{"formula": "Sr2BiCl", "sg": "R-3m", "xc": "r²SCAN+rVV10", "formation enthalpy [eV per atom]": -1.7}
{"formula": "Ba2PBr", "sg": "R-3m", "xc": "r²SCAN+rVV10", "formation enthalpy [eV per atom]": -1.9}